First-principles data

Compound; Case; Method; Remark; Result
Ir(CH2CHCHCH2)Cp adsorbed on Ir(111) precovered with 1.9 (Cp) per nm²; 1.61 nm² cell; rev-vdW-DF2; "this method missed its lab check on clean surfaces; the layer has a lower arrangement that the search missed"; formation energy (against Ir(CH2CHCHCH2)Cp(g)) -0.90 eV
CH2 on Rh(111) with 9.9 preadsorbed CO per nm²; 1.01 nm² cell; rev-vdW-DF2; this method missed its lab check on clean surfaces; "formation energy ΔEf with respect to gaseous CH4 and H2 1.11 eV; change in adsorption energy relative to the clean surface (positive = weaker binding) 0.45 eV"